First-principles data

DFT-r2SCAN run on orthorhombic ScO (scandium monoxide) (space group Pmmn) finished: λ_ep⟨(ħω)²⟩ = 330 meV², Allen-Dynes logarithmic average frequency ω_ln (r2SCAN, any SOC correction included) = 33.1 meV
DFT-r2SCAN run on SrNiIn4 (space group Cmcm) finished: crystal density = 7.14 g/cm3, energy above the lowest-energy combination of other phases = 16 meV atom⁻¹, cohesive energy = 3.07 eV per atom, D(E_F) = 0.37 per eV per atom
DFT-r2SCAN run on Ho3Co2Ge4 (space group C2/m) (remark: 4f levels left out) finished: calculated energy band gap = 0.0 eV
r2SCAN with independent particles and HSE06's gap, at 589 nm run on rhombohedral Sn₂O₃ (tin sesquioxide) (space group R-3) finished: double refraction at 589 nm (if that is longer than the direct-gap wavelength) = 0.051, real part of the refractive index at 589 nm (provided the direct gap exceeds the photon energy) = 2.02
DFT-r2SCAN run on monoclinic NbMo₄ (11-1) surface (space group C2/m) finished: work function Φ = 3.9 eV
r2SCAN's bands fitted to HSE06's (with spin-orbit coupling) run on orthorhombic NaP (sodium monophosphide) (space group P2₁2₁2₁) finished: SOC-included HSE06 gap of the input bands = 1.55 eV
r2SCAN+rVV10 run on tetragonal Pb₂IClF₂ (space group P4/nmm) finished: magnetic moment per atom = 0.0 μB/atom
DFT-HSE06 run on wurtzite-derived Zn₂PN₃, temperature: 300 finished: c-axis lattice thermal conductivity at 300 K from the Boltzmann transport equation with HSE06 = 32.44 W/mK
r2SCANh run on orthorhombic InAl₂N₃ (space group Cmc2₁) (remark: without LO-TO splitting) finished: highest-frequency Γ mode without LO–TO splitting = 732 cm⁻¹
r2SCAN+U with the gap of HSE06, with independent particles run on monoclinic Ni₄TiGeO₈ (space group Cm) finished: 365 nm k value of the film = 0.10, film RI at 365 nm = 2.43
Boltzmann equation in r2SCAN, with Se's mass set to 127.6 run on Cu2Ga2TeSe3 (space group C2), temperature: 300, mass of: Se, mass: 127.6 finished: r2SCAN Boltzmann-transport lattice thermal conductivity κ_lat at 300 K, averaged over x, y and z, with the mass of one element artificially changed = 8.30 W/mK, lattice thermal conductivity along the most conductive direction at 300 K (BTE, r2SCAN, atomic mass of one element changed) = 8.73 W/mK, r2SCAN BTE phonon thermal conductivity κ_ph in the direction of poorest heat conduction at 300 K, with one element assigned a different mass = 7.89 W/mK, κ_L,max/κ_L,min at 300 K (r²SCAN, BTE, mass of one element modified) = 1.11, mean phonon thermal conductivity of the isotopically pure crystal at 300 K from the Boltzmann transport equation in r2SCAN, with the mass of one element altered = 8.46 W/mK, average frequency-normalised phonon broadening at 300 K from Boltzmann transport in r2SCAN with a modified mass for one element = 1.40 %
DFT-r2SCAN run on TaO (space group Pm-3m), wavelength: 633, thickness: 10 finished: CIE 1976 colour parameter b* = -6, chroma in the L*a*b* color space = 8, solar absorptance α_s (flat surface) = 44 %, luminous transmittance in daylight (10 nm film) = 28 %, width of the photon-energy interval showing hyperbolic behaviour = 0.00 eV, variation of reflectance R with polarisation at 633 nm = 0 points
HSE06, on the structure from r2SCAN+U, of the electrons alone, at long wavelengths run on zinc-blende cobalt(II) oxide finished: index of refraction calculated with HSE06 = 2.111, optical birefringence from the HSE06 hybrid functional = 0.000; vs measured: CoO (Fm-3m): refractive index = 2.3 (at 589 nm)
DFT-r2SCAN run on cubic Fe₂₁Al₂B₆ (space group Fm-3m) finished: magnetic moment per atom = 1.7 μB/atom
DFT-HSE06 run on SrBiBS4 (space group C2/m) (remark: relaxed again to a c axis 15% longer than its try's, with a line 92% as strong at 168 cm⁻¹) finished: dominant Raman peak frequency from the HSE06 hybrid functional = 338 cm⁻¹
DFT-r2SCAN run on cubic NiSi₂ (nickel disilicide) (space group Fm-3m) finished: formation enthalpy = -0.4 eV per atom; vs measured: formation enthalpy = -87 kJ/mol
r2SCAN+DMFT at 600 K with a fixed double counting, paramagnetic, with an assumed rate for phonons run on tetragonal LaFe₉Si₄ (space group I4/mcm) finished: DMFT-calculated specific electrical resistance at 600 K = 124 μΩ cm
DFT-r2SCAN run on V (space group Im-3m), (321) surface finished: specific surface energy = 2.9 J/m²; vs measured: V (bcc, Im-3m): mean surface energy = 2.5 J/m²
r2SCAN+rVV10 run on orthorhombic ScPt₂Si (130) surface (space group Cmcm) finished: work function Φ = 4.4 eV
DFT-HSE06 run on trigonal Ba₂TeCl₂ (space group P-3m1) finished: calculated energy band gap = 3.7 eV
r2SCAN+rVV10 run on Hf2ZnN (space group Cmcm) finished: bulk modulus B_0 = 169 GPa
Boltzmann equation in r2SCAN run on monoclinic Gd₃SbO₃ (space group C2/m) (remark: without scattering by spins) finished: ratio of the largest to the smallest principal lattice thermal conductivity at 300 K calculated with r2SCAN = 1.91, minimum over directions of the r2SCAN lattice thermal conductivity (LTC) at 300 K = 1.97 W/mK, average lattice thermal conductivity at 300 K from the Boltzmann transport equation with r2SCAN = 2.65 W/mK
r2SCAN+DMFT at 600 K with a fixed double counting, paramagnetic, with an assumed rate for phonons run on hexagonal SmMn₆Sn₄Ge₂ (space group P6/mmm) finished: DMFT-calculated specific electrical resistance at 600 K = 230 μΩ cm, S(600 K) from paramagnetic DMFT = -5 μV/K
r2SCAN+rVV10 run on tetragonal CdTl (space group P4/nmm) finished: magnetic moment per atom = 0.0 μB/atom
r2SCAN+rVV10 run on Na8Ag3 (space group R-3m) finished: average volume per atom = 25 Å³ per atom
Boltzmann equation in r2SCAN, with Hg's mass set to 112.4 run on monoclinic Cu₂HgSnSeS₃ (space group Cm), temperature: 300, mass of: Hg, mass: 112.4 (remark: without scattering by electrons) finished: r2SCAN Boltzmann-transport lattice thermal conductivity κ_lat at 300 K, averaged over x, y and z, with the mass of one element artificially changed = 2.53 W/mK, lattice thermal conductivity along the most conductive direction at 300 K (BTE, r2SCAN, atomic mass of one element changed) = 2.80 W/mK, r2SCAN BTE phonon thermal conductivity κ_ph in the direction of poorest heat conduction at 300 K, with one element assigned a different mass = 2.10 W/mK, κ_L,max/κ_L,min at 300 K (r²SCAN, BTE, mass of one element modified) = 1.33, mean phonon thermal conductivity of the isotopically pure crystal at 300 K from the Boltzmann transport equation in r2SCAN, with the mass of one element altered = 2.55 W/mK, κ_ph,a (300 K, r2SCAN BTE, modified mass for one atomic species) = 2.70 W/mK
DFT-r2SCAN run on Ba2Nb2O7 (space group Cmcm), gap: own, wavelength: 589, thickness: 500 finished: calculated absorption onset relative to the band gap = 0.46 eV, calculated Kane parameter E_p for the transition across the lowest direct bandgap = 0.03 eV, n(589 nm) = 2.20, birefringence Δn at 589 nm = 0.104
DFT-r2SCAN run on wulfenite (lead molybdate) (space group I4₁/a) finished: formation enthalpy = -2.0 eV per atom; vs measured: formation enthalpy = -1051.9 kJ/mol (wulfenite, 298.15 K)
r2SCAN, from the Fermi surface run on tetragonal Pt₂Si (diplatinum silicide) (space group I4/mmm) finished: mean plasma frequency = 7.33 eV
r2SCAN with the gap of HSE06, with independent particles run on orthorhombic CaTi₂SnO₆ (space group Pmc2₁) finished: max. principal optical refractive index extrapolated to zero photon energy = 2.42, effective single-oscillator energy = 6.3 eV
DFT-r2SCAN run on monoclinic CaCu₄P₂ (20-1) surface (space group P2₁/c) finished: specific surface energy = 1.0 J/m²
DFT-HSE06 run on CeU3O8 (space group Cmmm) finished: calculated energy band gap = 1.7 eV